Simulation summary

At the r2SCAN level, an H on metal at an O vacancy holding one H (charge +1) in non-crystalline In–Ga–Zn oxide with [In]:[Ga]:[Zn] = 1:1:4 (remark: such values missed their lab check, which had only other elements; a learned potential made the glass; some sites include a lasting rearrangement of the glass) shows a ⟨abs(C_Q)⟩ of ²H over 3 sites bonded to 3 Zn of 0.038 MHz.
At the LAK on r²SCAN geometries level, a hydroxyl's H at interstitial H (charge -1; with two electrons trapped on metals) in a-InGaO (In:Ga = 1:5) (remark: such values missed their lab check, which had only other elements; a learned potential made the glass; some sites may ionize in a larger cell; some sites aren't minima in HSE06; most sites include a lasting rearrangement of the glass; most sites are probably less stable than at charge +1) shows a mean magnitude of the ²H quadrupolar coupling constant C_Q over the 12 sites whose O is bonded to 1 In and 1 Ga of 0.243 MHz and a mean magnitude of the ²H quadrupolar coupling constant C_Q over the 3 sites whose O is bonded to 1 In and 2 Ga of 0.283 MHz.